r²SCAN+rVV10 run on acetic acid adsorbed on fluorinated rutile GeO2(110), with 5.6 terminal F and 5.6 bridging F per nm², coverage 0.93 per nm², intact (remark: at best metastable, as a reacted form is lower in r2SCAN+rVV10) finished: min. d(H···F), H-bond with the adsorbed molecule's O-H as the donor = 1.88 angstrom, largest change in carbon-oxygen bond length on adsorption = -0.019 angstrom, largest change in oxygen-hydrogen bond length on adsorption = 0.005 angstrom, largest change in d(C–C) from the free to the adsorbed molecule = 0.000 angstrom
r²SCAN+rVV10 run on HCOOH adsorbed on hydroxylated rutile SnO2(110), with 4.7 terminal OH and 4.7 bridging OH per nm², coverage 0.78 per nm², intact finished: closest H···O hydrogen-bonding contact from adsorbate O-H to the acceptor O = 1.38 angstrom, largest change in oxygen-hydrogen bond length on adsorption = 0.103 angstrom, largest change in carbon-oxygen bond length on adsorption = -0.046 angstrom, largest change in carbon-hydrogen bond length on adsorption = 0.001 angstrom
r²SCAN+rVV10 run on pyridine adsorbed on Ge(100)-(2×1), with one SH and one H on each dimer, and every SH on the same side of the row, molecular adsorption, coverage 0.78 nm⁻² (remark: at best metastable, as a reacted form is lower in r2SCAN+rVV10) finished: closest H···N hydrogen-bonding contact, surface S-H as donor = 1.68 angstrom
r²SCAN+rVV10 run on EtSH adsorbed on AlN(10-10), with one F on each top Al and one H on each top N, coverage 1.08 per nm², intact finished: closest H···S hydrogen-bonding contact, surface N-H as donor = 2.59 angstrom